First-principles data

Task: estimate the r2SCAN+rVV10 result for the calcium vanadium arsenide Ca3VAs3 (No. 62).
Answer: density 3.88 g/cm³, energy above competing phases 41 meV/atom, cohesive energy 4.13 eV/atom and states at Fermi level 0.33 per eV per atom

Q: What does r2SCAN give for CsBaBiTeO6 (No. 216)?
A: The density is 7.39 g/cm³, the energy above competing phases is 58 meV/atom and the cohesive energy is 4.17 eV/atom.

Q: What does r2SCAN+rVV10 give for the silver scandium telluride AgScTe2 (No. 164)?
A: The density is 6.48 g/cm³, the energy above competing phases is 4 meV/atom and the cohesive energy is 4.00 eV/atom.

Task: estimate the r2SCAN+rVV10 result for ordered In0.5Al0.5I2 (No. 11).
Answer: density 4.38 g/cm³, energy above competing phases -32 meV/atom and cohesive energy 2.73 eV/atom

Task: estimate the r2SCAN result for YAlGeO5 (No. 55).
Answer: density 5.27 g/cm³, energy above competing phases -19 meV/atom and cohesive energy 6.24 eV/atom

Task: estimate the r2SCAN result for the yttrium iron silicide YFe3Si2 (No. 191).
Answer: density 6.03 g/cm³, energy above competing phases 35 meV/atom, cohesive energy 5.03 eV/atom and states at Fermi level 0.20 per eV per atom

Q: What does r2SCAN+U give for the actinium iron gallium oxide Ac4FeGa3O12 (No. 167)?
A: The density is 9.12 g/cm³ and the energy above competing phases is 4 meV/atom.

Q: What does r2SCAN give for the calcium hafnium sulfide CaHf7S12 (No. 63)?
A: The density is 6.52 g/cm³, the energy above competing phases is 10 meV/atom, the cohesive energy is 5.94 eV/atom and the states at Fermi level is 0.45 per eV per atom.

Task: estimate the r2SCAN result for the lithium silver gold fluoride Li8Ag31AuF40 (No. 1).
Answer: density 7.05 g/cm³, energy above competing phases 24 meV/atom and cohesive energy 3.28 eV/atom

Task: estimate the r2SCAN+rVV10 result for La5RhTe4 (C2/m).
Answer: density 6.65 g/cm³, energy above competing phases 27 meV/atom, cohesive energy 5.30 eV/atom and states at Fermi level 0.66 per eV per atom

Q: What does r2SCAN+rVV10 give for Cr2Hf2VReO16 (No. 2)?
A: The density is 4.56 g/cm³, the energy above competing phases is 19 meV/atom and the cohesive energy is 6.01 eV/atom.

Q: What does r2SCAN give for In2Si2O7 (P21/c)?
A: The density is 5.06 g/cm³, the energy above competing phases is -21 meV/atom and the cohesive energy is 5.60 eV/atom.
Experimentally, In2Si2O7 (C2/m) has a density of 5112 kg/m³.

Q: What does r2SCAN+U give for the titanium tin oxide Ti2SnO6 (No. 74)?
A: The density is 4.69 g/cm³ and the energy above competing phases is 48 meV/atom.

Q: What does r2SCAN give for zinc germanium nitride (No. 29)?
A: The density is 6.08 g/cm³, the energy above competing phases is -225 meV/atom and the cohesive energy is 4.07 eV/atom.

Q: What does r2SCAN give for the Mg-Ir-Cu compound Mg2IrCu3 (No. 166)?
A: The density is 8.26 g/cm³, the energy above competing phases is -18 meV/atom, the cohesive energy is 3.92 eV/atom and the states at Fermi level is 0.42 per eV per atom.

Q: What does r2SCAN give for Ni3GeSe2 (P63/mmc)?
A: The density is 6.79 g/cm³, the energy above competing phases is 107 meV/atom, the cohesive energy is 4.04 eV/atom and the states at Fermi level is 0.70 per eV per atom.

Q: What does r2SCAN+rVV10 give for Cs6Ag3Ta2SbTe12 (No. 15)?
A: The density is 5.41 g/cm³, the energy above competing phases is 16 meV/atom and the cohesive energy is 3.38 eV/atom.

Q: What does r2SCAN+rVV10 give for copper(I) sulfide (No. 4)?
A: The density is 6.12 g/cm³, the energy above competing phases is 27 meV/atom and the cohesive energy is 3.98 eV/atom.
Experiment gives Cu2S (chalcocite, monoclinic, P21/c) a density of 5.6 g/cm³. Experiment gives Cu2S (phase not stated) a cohesive energy of 3.55 eV per atom (heats of formation).

Task: estimate the r2SCAN+rVV10 result for the bismuth indium sulfide BiIn3S6 (No. 11).
Answer: density 5.36 g/cm³, energy above competing phases 25 meV/atom and cohesive energy 3.55 eV/atom

Task: estimate the r2SCAN+rVV10 result for the sodium hafnium telluride Na2HfTe3 (No. 15).
Answer: density 5.75 g/cm³, energy above competing phases -49 meV/atom and cohesive energy 3.84 eV/atom

Q: What does r2SCAN give for NiCu4Ge (P-3m1)?
A: The density is 9.08 g/cm³, the energy above competing phases is 54 meV/atom, the cohesive energy is 4.05 eV/atom and the states at Fermi level is 0.37 per eV per atom.

Task: estimate the r2SCAN result for the Ni-Cu-Sn compound Ni2Cu4Sn5 (No. 15).
Answer: density 8.53 g/cm³, energy above competing phases 13 meV/atom, cohesive energy 3.79 eV/atom and states at Fermi level 0.33 per eV per atom

Task: estimate the r2SCAN+rVV10 result for PbHg30Be8TcSe40 (No. 1).
Answer: density 7.61 g/cm³, energy above competing phases 75 meV/atom and cohesive energy 2.48 eV/atom

Q: What does r2SCAN give for BiSiAsO5 (No. 9)?
A: The density is 5.83 g/cm³, the energy above competing phases is 66 meV/atom and the cohesive energy is 4.91 eV/atom.

Q: What does r2SCAN+rVV10 give for pyrochlore Sn2Ta2O7?
A: The density is 7.93 g/cm³, the energy above competing phases is 136 meV/atom and the cohesive energy is 6.37 eV/atom.
Experiment gives it a density of 8.33 g/cm³ (sukulaite, synthetic).

Task: estimate the r2SCAN+rVV10 result for the thallium niobium fluoride TlNbF6 (No. 148).
Answer: density 5.54 g/cm³, energy above competing phases -46 meV/atom and cohesive energy 4.92 eV/atom

Task: estimate the r2SCAN result for the yttrium silver silicide Y2AgSi3 (No. 191).
Answer: density 5.14 g/cm³, energy above competing phases -10 meV/atom, cohesive energy 4.85 eV/atom and states at Fermi level 0.31 per eV per atom

Task: estimate the r2SCAN result for the Pt-Zn compound PtZn3 (No. 59).
Answer: density 11.58 g/cm³, energy above competing phases 16 meV/atom, cohesive energy 2.95 eV/atom and states at Fermi level 0.27 per eV per atom

Q: What does r2SCAN+rVV10 give for Li4CdZnIn4Se4S6 (Pmc21)?
A: The density is 4.11 g/cm³, the energy above competing phases is 23 meV/atom and the cohesive energy is 3.48 eV/atom.

Task: estimate the r2SCAN result for Hf8Zr8C12F9 (No. 146).
Answer: density 8.56 g/cm³, energy above competing phases 38 meV/atom, cohesive energy 7.20 eV/atom and states at Fermi level 0.11 per eV per atom

Q: What does r2SCAN+rVV10 give for the lithium vanadium molybdenum oxide LiVMoO6 (No. 11)?
A: The density is 4.02 g/cm³, the energy above competing phases is 7 meV/atom and the cohesive energy is 5.64 eV/atom.

Task: estimate the r2SCAN result for Mo5Pd3 (C2/m) (no spin).
Answer: density 10.78 g/cm³, cohesive energy 5.07 eV/atom and states at Fermi level 0.682 per eV per atom